Simulation summary

amorphous InGaZnO$_4$ (a-InGaZnO$_4$), O atom (bonded to 2 In and 2 Zn; 3.88 Å from the defect) at an O vacancy holding two H (charge +2; as one H on metal and a hydroxyl; the missing O was bonded to 1 Ga and 3 Zn; nearest metals Zn at 1.8 Å, Zn at 1.9 Å, Zn at 2.7 Å, Ga at 3.1 Å and In at 3.4 Å) by HSE06 on r2SCAN geometries (remark: such values missed their lab check; a learned potential made the glass) => ¹⁷O C_Q -1.81 MHz